Computed values

tetragonal BaPbRuSnO6 (I-4, #82) was studied in r2SCAN+rVV10 (remark: doubtful: it includes the strain energy of another functional's geometry), where its excess enthalpy over a mechanical mixture of I4/m Pb2RuSnO6 and I4/m Ba2RuSnO6 equals 2.948 meV per atom.